Calculated properties

SevenNet-0 (machine-learned potential) run on cubic PbPt7 in Fm-3m, No. 225, (110) in-plane biaxial strain of +2% finished: E(ε) − E(0) = 7.312 meV/atom, mean in-plane stress σ∥ (positive = tensile) = 3.918 GPa
PET-OMAD-S (machine-learned potential) run on Y3Ni2Ag3 in P-62m, +2% biaxial strain in the (0001) plane, other dimensions held finished: E(ε) − E(0) = 8.657 meV/atom, mean in-plane stress σ∥ (positive = tensile) = 3.375 GPa
r2SCAN+D3(BJ) run on 21H-SiC, (0001) in-plane biaxial strain of -2% finished: E(ε) − E(0) = 16.95 meV/atom, mean in-plane stress σ∥ (positive = tensile) = -13.79 GPa
HSE run on orthorhombic Fe3B in Pnma, No. 62, +1.5% strain along [001], no Poisson relaxation (remark: doubtful) finished: E(ε) − E(0) = 1.863 meV/atom, uniaxial normal stress (compression negative) = 2.672 GPa
rVV10 run on monoclinic HfSn3SSe7 in Cm, No. 8, uniaxial strain ∥ [010]: +1% finished: E(ε) − E(0) = 0.724 meV/atom, uniaxial normal stress (compression negative) = 0.861 GPa
SevenNet-l3i5 (machine-learned potential) run on rhombohedral Al2V5C3 in R-3m, No. 166, applied [1-100]–[11-20] shear of +1.5% finished: E(ε) − E(0) = 0.544 meV/atom, shear stress = 1.011 GPa
Stillinger-Weber (force field) run on rhombohedral Hg3CdS2Te2 in R3m, No. 160, uniaxial strain ∥ [1-100]: +1% finished: E(ε) − E(0) = 0.445 meV/atom, uniaxial normal stress (compression negative) = 0.495 GPa
PET-MAD-S 1.6 (machine-learned potential) run on rhombohedral Mo3V3Si2 in R32, No. 155, applied [1-100]–[0001] shear of +1.8% finished: E(ε) − E(0) = 1.884 meV/atom, shear stress = 2.526 GPa